Calculated properties

Formula  Case  Functional  Remark  Result
clean Cu(111)  reaction C3H4F3S* → C3H4F3* + S* at a full inhibitor layer of CF3C2H4SH (bound by CF3C2H4SH → C3H4SF3* + ½ H2; 6.1 per nm²), 1.48 nm² supercell  r2SCAN+rVV10  this method missed its lab check on layers' densities and losses; the products may lie far above their lowest places  reaction energy (to the adsorbed products) 1.34 eV
amorphous HfO2 with 6.7 OH/nm²  reaction Mo(NMe2)4 → Mo(NMe2)3* + NMe2* (Mo(NMe2)4 = tetrakis(dimethylamido)molybdenum), 1.19 nm² supercell  rev-vdW-DF2//r2SCAN+rVV10  r2SCAN+rVV10 missed its lab check on barriers; a lower path may exist; a spin crossing wasn't calculated; a structure isn't fully relaxed; crowded by its periodic images; one patch of a glass that a learned potential made; other bonds change too; the path was followed in a higher electronic state  activation barrier (from the adsorbed state) 1.37 eV; transition-state energy (relative to the separated reactants) 0.38 eV
clean W(110)  (cyclopentadienyl)tris(dimethylamido)zirconium adsorbed on a full inhibitor layer of butanethiol (bound by BuSH → C4H9S* + ½ H2; 6.1 per nm²), 1.48 nm² slab cell, gas phase at 10 Pa  transition-state theory on optB88-vdW//r2SCAN+rVV10  not checked against measurements; with estimated vibrations  log10 of the equilibrium fractional coverage by the intact molecule, ignoring reactions (250 °C) -9.3
clean Ru(0001)  reaction HfCl4 → HfCl3* + Cl* at a full inhibitor layer of 1,3-diisopropylimidazol-2-ylidene (bound by IiPr → C9H15N2* + ½ H2; 1.9 per nm²), less one molecule per cell,, 1.57 nm² slab cell, gas phase at 10 Pa  transition-state theory on optB88-vdW//r2SCAN+rVV10  not checked against measurements; with estimated vibrations  Arrhenius activation energy of the reaction from the adsorbed state (250 °C) 0.14 eV; log10 of the rate constant of the reaction from the adsorbed state in s⁻¹ (250 °C) 11.8; log10 of the reverse rate constant in s⁻¹ (250 °C) 12.1; log10 of the forward rate per site in s⁻¹, ignoring the reverse reaction (250 °C) 4.1